{"compound": "CaCd2P2", "space_group": "P-3m1", "system": "biaxial ε∥ = -1%, (0001) plane", "method": "GGA-PBEsol", "remark": "doubtful", "average high-frequency dielectric constant": 11.99, "long-wavelength refractive index n∞ averaged over polarisation directions": 3.463}
{"compound": "Sc4In3N7", "space_group": "I4/mmm", "system": "biaxial ε∥ = +0.5%, (001) plane", "method": "r²SCAN", "cell volume per atom [Å³/atom]": 12.1}
{"compound": "CaBeP2Te3Se3", "space_group": "P1", "method": "PET-MAD-S 1.6+D3(BJ) (machine-learned potential)", "remark": "without LO-TO splitting", "ω_max(Γ) [cm-1]": 520}
{"compound": "BeMnS2", "space_group": "I-42d", "system": "under 3 GPa pressure", "method": "HSE", "calculated minimum direct band gap [eV]": 3.822, "largest local magnetic moment (spin contribution) [μ_B]": 4.374, "median photon energy hν for optical transitions [eV]": 8.411}
{"compound": "TaAl2", "space_group": "Pnma", "method": "AM05", "calculated energy band gap [eV]": 0.00}
{"compound": "MgZn2InGaO6", "space_group": "Pm", "system": "biaxial ε∥ = +0.5%, (001) plane", "method": "PET-OMat-S (machine-learned potential)", "strain-induced change in total energy [meV atom⁻¹]": 0.497, "mean in-plane stress (negative in compression) [GPa]": 1.310}
{"compound": "Nb4Zn", "space_group": "Fmmm", "system": "fixed Nb4Au cell", "method": "BEEF-vdW", "DOS near EF (about ±0.2 eV) [states/eV per atom]": 0.977}
{"compound": "Y3NiZn2Al3", "space_group": "P-62m", "method": "WC", "remark": "doubtful: it includes the strain energy of another functional's geometry", "heat of formation [eV per atom]": -0.56}
{"compound": "SnH2F2", "space_group": "C2/c", "system": "under 4 GPa pressure", "method": "HSE06+D3", "calculated minimum direct band gap [eV]": 6.948, "direction-averaged hole mass mh (harmonic mean) [m_e]": 0.758}
{"compound": "Ni2Cu2Sn3", "space_group": "Amm2", "method": "GGA-PBEsol", "a [angstrom]": 3.758, "unit-cell edge length b [angstrom]": 3.790, "lattice parameter c [angstrom]": 16.26, "mass density [g cm⁻³]": 8.614, "average nearest-neighbor distance ⟨dNN⟩ [angstrom]": 2.618}
{"compound": "Mg2AgO6I", "space_group": "R3", "system": "R3 order with 62% unlike pairs", "method": "r²SCAN", "cell volume per atom [Å³/atom]": 12.0}
{"compound": "Tl3GaAlSb5", "space_group": "Imm2", "method": "PET-MAD-S 1.6 (machine-learned potential)", "heat of formation [eV per atom]": -0.04}